- TaSi2 (space group P6222), Si vacancy: r2SCAN meta-GGA (remark: this method missed its lab check on diffusion in compounds) effective formation energy (stoichiometric crystal at 300 °C) 2.00 eV
- Rh adatom on Rh-terminated Pnma Rh2Si(100), unreconstructed surface, lowest-energy termination: DFT (PBEsol) (remark: not checked against measurements) effective formation energy (against the bulk, stoichiometric crystal at 300 °C) 0.56 eV
- Al vacancy on Al-terminated fluorite AuAl2(111), unreconstructed surface, lowest-energy termination: r2SCAN meta-GGA (remark: not checked against measurements; this ideal face wouldn't be stable in equilibrium) effective formation energy (against the bulk, stoichiometric crystal at 300 °C) 0.32 eV
- Mo adatom on the Al-terminated (001) surface of C2/m Al8Mo3, ideal cleavage, energetically preferred termination, indexed in the cell with β = 101°: DFT (PBEsol) (remark: not checked against measurements; uses lower magnetic states in which it wasn't relaxed) effective formation energy (against the bulk, stoichiometric crystal at 300 °C) 0.95 eV
- adsorbed Ti atom on Si/Ti-terminated TiSi(110) (FeB type), non-reconstructed surface: RPBE (remark: not checked against measurements; uses lower magnetic states in which it wasn't relaxed; another, rearranged cut of this plane is lower; this ideal face wouldn't be stable in equilibrium) effective formation energy (against the bulk, stoichiometric crystal at 300 °C) 0.91 eV
- Os2Al3 (space group I4/mmm), Al monovacancy (V_Al): r2SCAN meta-GGA (remark: this method missed its lab check on diffusion in compounds; uses lower magnetic states in which it wasn't relaxed) effective formation energy (stoichiometric crystal at 300 °C) 2.53 eV
- zirconium disilicide (ZrSi2) (space group Cmcm), interstitial Si (Si_i): DFT (PBEsol) (remark: not checked against measurements) effective formation energy (stoichiometric crystal at 300 °C) 2.93 eV
- Al2La (space group Fd-3m), Al_La-V_La pair: DFT (PBEsol) (remark: the same calculation in r2SCAN missed its lab check on diffusion in compounds) effective formation energy (stoichiometric crystal at 300 °C) 2.97 eV